vdW-DF run on InSnCrF6 in P3, 2D slab, 1 layer thick finished: net magnetization = 0.33 μB/atom
LDA run on LiUN2 (001) surface in I41/amd, 13.8 Å thick layer finished: net magnetization = 0.25 μB/atom
LDA run on CrIrAl2 in Fm-3m finished: net magnetization = 0.68 μB/atom
r²SCAN+rVV10 run on NbCrS5 in P21/m finished: net magnetization = 0.38 μB/atom
HSE run on CoNiGe, (10-10) thin film, thickness: approx. 11 Å, indexing: ordered cell, substitution: Ir for outermost Co finished: net magnetization = 0.42 μB/atom
optB88-vdW run on K3ReH6 in Fm-3m finished: net magnetization = 0.20 μB/atom
GGA-PBEsol run on CoPt3Cu2 in Pmm2, (110) surface, 8.7 Å film finished: net magnetization = 0.43 μB/atom
TM run on NbCoNiAl in F-43m finished: net magnetization = 0.34 μB/atom
r²SCAN run on Tm, (001) film, about 8 Å thick, with Zr for the outermost Tm (remark: doubtful) finished: net magnetization = 1.16 μB/atom
r²SCAN+D3(BJ) run on Cs2IrOCl5 in Cmcm finished: net magnetization = 0.22 μB/atom
GGA-PBEsol run on MnBSi (010) surface in P21/m, 5.7 Å thick layer finished: net magnetization = 0.25 μB/atom
GGA-PBEsol run on RbHoS2 in R-3m, (11-20) surface, 4.0 Å film (remark: not the ground state) finished: net magnetization = 1.00 μB/atom